First-principles data

When ordered Sr<sub>0.75</sub>Ca<sub>0.25</sub>S in Pm-3m is calculated with MACE-MPA-0 (machine-learned potential), the volume is 26.8 Å³ per atom.

When SrLaNi4 in F-43m is calculated with r²SCAN+rVV10, the density of states within about 0.2 eV of the Fermi level is 0.756 states/eV per atom.